Computed values

- Ti₃Ir₂NiInAl₂ (Amm2, #38), neutral Al antisite on the Ir site, supercell size: 27 atoms: PBEsol density of states within about 0.4 eV of the Fermi level 0.505 states/eV per atom
- Ti5Ge3 (P63/mcm), Na substituting for Ti (8-fold site), 1 in 20: TM density of states within about 0.4 eV of the Fermi level 0.752 states/eV per atom
- CaRhBi (Pnma): r²SCAN+SOC density of states within about 0.4 eV of the Fermi level 0.586 states/eV per atom
- Li2MgIr (P-43m), Mn substituting for Mg (next to 4 Ir, 4 Li and 6 Mg), 1 in 8: r²SCAN density of states within about 0.4 eV of the Fermi level 0.341 states/eV per atom, spin polarisation near the Fermi level 8.00 %, net spin moment of the cell 4.29 μB, largest spin moment on one atom 3.945 μB